First-principles data

With Boltzmann equation in the hybrid HSE06, we obtain for Fe2AlO2(BO3) (Pbam) a share of the lattice thermal conductivity that is tunnelling between modes at 300 K by the Boltzmann equation in HSE06 of 10.11 % and a mean width of the phonons, as a share of their frequency, at 300 K by the Boltzmann equation in HSE06 of 1.91 %.
Calculations on ZnIn2GeP4 (I-42m, no. 121) with DFT-HSE06 yield a least vertical distance from the electrons' band to the next, near its edge, in HSE06, up to 5 eV of 0.45 eV.
Calculations on Ni2BeSi (Fm-3m, no. 225) with G₀W₀@r²SCAN yield a lifetime of electrons at 2 eV by G0W0 of 6.8 fs, an inelastic mean free path of electrons at 2 eV by G0W0 of 7.3 nm, an inelastic mean free path of electrons at 5 eV by G0W0 of 2.7 nm, a lifetime of holes at 2 eV by G0W0 of 5.5 fs and an inelastic mean free path of holes at 2 eV by G0W0 of 1.3 nm.
With a fit to the RPA's screening (on r²SCAN's bands), we obtain for MgCd2Te3 (Imm2) an inverse range of the screening of 1.12 Å⁻¹.
With DFT-r2SCAN, we obtain for Zr2PbN (P6_3/mmc, no. 194) a magnetic moment of 0.00 μB/atom.
With HSEsol, we obtain for Mg5Te4S (I-4m2) an electronic permittivity of 4.87, a lowest optical vibration at Γ of 40 cm⁻¹ and a highest vibration at Γ, with the longitudinal shift of 337 cm⁻¹.
Calculations on Ta4Nb4Ru (I4/mmm, no. 139) with r²SCAN+rVV10 yield a bulk modulus of 209 GPa.
Calculations on a La2RhAu(11-2) slab (P2_1/m, no. 11) with DFT-r2SCAN yield a surface energy of 0.82 J/m2.